[a mean-field microkinetic model on r2SCAN+rVV10//rev-vdW-DF2 (worse than guessing on published processes)] thermal ALD of Rh on Rh(211) from Rh(acac)3, then N2H4, doses: 10 Pa for 2 s then 100 Pa for 10 s, with 5 s purges, acac: acetylacetonate (remark: this model missed its lab check; every site acts as a step edge in the model; the model has no sink for the precursor's carbon, so any that stays limits growth; the slab's lower magnetic state isn't used): ALD window start temperature (temperature scan 50 to 400 °C) = 250 °C